{"compound": "zirconium nitride chloride", "space_group": "R-3m", "method": "diffusion Monte Carlo on cohesion (with LDA's fixed nodes, against r2SCAN+rVV10)", "change in cohesive energy on going from DFT to diffusion QMC [eV atom⁻¹]": -0.11}
{"compound": "Li2SiS3", "space_group": "Cmc21", "method": "diffusion Monte Carlo on cohesion (with LDA's fixed nodes, against r2SCAN)", "change in cohesive energy on going from DFT to diffusion QMC [eV atom⁻¹]": 0.02}